Simulation summary

amorphous InGaZnO₄ cooled from the melt at 270 K/ps, In atom (bonded to 5 O at 2.05 to 2.34 Å), defect-free, quenched sample 5 | LAK on r²SCAN geometries (remark: such values missed their lab check, which had only other elements; a learned potential made the glass) | ¹¹⁵In quadrupolar coupling constant C_Q: 154 MHz